First-principles data

1. (BF3)(PF3) (space group P212121, No. 19): r2SCAN+rVV10 V/N 14 Å³ per atom